{"compound": "the reaction Rh(acac)3* → Rh(CH3C(O)CHC(CH2)O)(acac)2* + H* on Rh(211)", "system": "acac: acetylacetonate", "method": "harmonic transition-state theory on rev-vdW-DF2", "remark": "this method missed its lab check on barriers", "log₁₀ of the forward rate constant k_f (s⁻¹) at 200 °C": 9.2, "log₁₀ of the forward rate constant k_f (s⁻¹) at 300 °C": 9.6, "log₁₀ of the forward rate constant k_f (s⁻¹) at 400 °C": 9.9, "base-10 logarithm of the per-site reverse rate constant in s⁻¹ at 300 °C and unit coverages": -6.5, "log10 of the reactive sticking probability at 300 °C": 0.0}
{"compound": "the reaction NO* → N* + O* on Mo(111)", "method": "harmonic transition-state theory on optB88-vdW//rev-vdW-DF2", "remark": "the same calculation in rev-vdW-DF2 missed its lab check on barriers", "log₁₀ of the forward rate constant k_f (s⁻¹) at 200 °C": 12.2, "log₁₀ of the forward rate constant k_f (s⁻¹) at 300 °C": 12.4, "log₁₀ of the forward rate constant k_f (s⁻¹) at 400 °C": 12.5, "base-10 logarithm of the per-site reverse rate constant in s⁻¹ at 300 °C and unit coverages": -11.9}
{"compound": "reaction CH2CC* + O* → CHCC* + OH* on the Ru(10-11) surface", "method": "harmonic transition-state theory on RPBE//rev-vdW-DF2", "common logarithm of the rate constant of the forward reaction in s⁻¹ per site, at 200 °C and unit coverages": -4.3, "common logarithm of the rate constant of the forward reaction in s⁻¹ per site, at 300 °C and unit coverages": -1.2, "common logarithm of the rate constant of the forward reaction in s⁻¹ per site, at 400 °C and unit coverages": 1.0, "base-10 logarithm of the per-site reverse rate constant in s⁻¹ at 300 °C and unit coverages": 2.3}